DFT results

InLiSSe (space group F$\bar{4}$3m) by r²SCAN+rVV10 => magnetization M 0.00 μB per atom
BBiMgO$_{4}$ (space group Pnma) by HSE => magnetization M 0.00 μB per atom
CoGeLu (space group P$\bar{6}$2m) by r²SCAN (remark: the magnetic order is undecided) => magnetization M 0.00 μB per atom
Ti2TaWC4 (space group P2/m) by r²SCAN => magnetization M 0.00 μB per atom
AlSi7P2 (space group P-3m1) by rev-vdW-DF2 => magnetization M 0.00 μB per atom
Sb$_{2}$Se$_{3}$ (space group C2/m) by r²SCAN+rVV10 => magnetization M 0.00 μB per atom
Sc$_{2}$SeTe$_{2}$ (space group R$\bar{3}$m) by r²SCAN+rVV10 => magnetization M 0.00 μB per atom
AgBaFTe (space group P4/nmm) by r²SCAN => magnetization M 0.00 μB per atom